First-principles data

orthorhombic PdPt3Si4 (palladium platinum silicide) (Amm2), -1% strain applied along the [010] axis | MACE-MPA-0 (machine-learned potential) | energy difference ΔE with respect to the unstrained lattice 0.547 meV/atom | uniaxial stress σ (positive in tension) -1.223 GPa
trigonal CaMg2Sb2 (calcium magnesium antimonide) (P-3m1), biaxial ε∥ = +2.4%, (10-10) plane | DFT (PBE) | energy difference ΔE with respect to the unstrained lattice 7.589 meV/atom | ⟨σ∥⟩ (tension positive) 1.712 GPa
TaNbRu2 (P4/mmm), -0.8% biaxial strain in the (001) plane | optB88-vdW (remark: doubtful) | energy difference ΔE with respect to the unstrained lattice 1.922 meV/atom
C14 HfAl2 (P6_3/mmc), biaxial ε∥ = +2%, (0001) plane | DFT (PBEsol) | energy difference ΔE with respect to the unstrained lattice 11.12 meV/atom | ⟨σ∥⟩ (tension positive) 5.137 GPa
MgScAlO4 (R3m), +1.6% uniaxial strain along [11-20] | rigid-ion Morse (force field) | energy difference ΔE with respect to the unstrained lattice 1.491 meV/atom | uniaxial stress σ (positive in tension) 2.719 GPa
Hg2Zn4Se3Te3 (P3m1), +2.25% shear strain between [11-20] and [0001] | Stillinger-Weber (force field) | energy difference ΔE with respect to the unstrained lattice 0.865 meV/atom | shear stress component 0.461 GPa
monoclinic ordered Ga0.5Al0.5P (Cm), biaxial ε∥ = +0.8%, (001) plane | DFT (PBE) | energy difference ΔE with respect to the unstrained lattice 1.334 meV/atom | ⟨σ∥⟩ (tension positive) 1.203 GPa
ZB gallium arsenide, +2% strain applied along the [111] axis | bond-order (force field) | energy difference ΔE with respect to the unstrained lattice 3.328 meV/atom | uniaxial stress σ (positive in tension) 2.358 GPa
orthorhombic YRu2RhSi2 (yttrium ruthenium rhodium silicide) (Cmmm), applied [100]–[001] shear of +3.38% | PET-OMat-S (machine-learned potential) | energy difference ΔE with respect to the unstrained lattice 6.252 meV/atom | shear stress component 3.651 GPa
Bi3SbTe6, isolated sheet, in-plane εxx = εyy = +0.8% | PET-OMat-S (machine-learned potential) | energy difference ΔE with respect to the unstrained lattice 0.824 meV/atom | mean in-plane 2D stress (positive = tensile) 0.479 N/m
orthorhombic ordered In0.75Ga0.25Te0.875S0.125 (Amm2), -1% strain applied along the [100] axis | r2SCAN meta-GGA | energy difference ΔE with respect to the unstrained lattice 0.577 meV/atom | uniaxial stress σ (positive in tension) -0.577 GPa
Ga2InAl2N5 (R3m), -2% biaxial strain in the (0001) plane | DFT-LDA | energy difference ΔE with respect to the unstrained lattice 14.97 meV/atom | ⟨σ∥⟩ (tension positive) -13.11 GPa
tetragonal ordered Sr0.5Ca0.5RuO3 (I-42m), biaxial ε∥ = -2.4%, (001) plane | MACE-MPA-0 (machine-learned potential) | energy difference ΔE with respect to the unstrained lattice 7.753 meV/atom | ⟨σ∥⟩ (tension positive) -4.461 GPa
orthorhombic TiMo3N2 (titanium molybdenum nitride) (Imm2), applied [010]–[100] shear of +1.5% | PET-MAD-S 1.6 (machine-learned potential) | energy difference ΔE with respect to the unstrained lattice 1.076 meV/atom | shear stress component 1.948 GPa
eta-AuSn4 (Ccce), biaxial ε∥ = -0.75%, (010) plane | PET-MAD-S 1.6 (machine-learned potential) | energy difference ΔE with respect to the unstrained lattice 0.798 meV/atom | ⟨σ∥⟩ (tension positive) -0.664 GPa
orthorhombic ScIn2N3 (scandium indium nitride) (Cmc2_1), -1% strain applied along the [001] axis | DFT (PBEsol) | energy difference ΔE with respect to the unstrained lattice 0.460 meV/atom | uniaxial stress σ (positive in tension) -0.958 GPa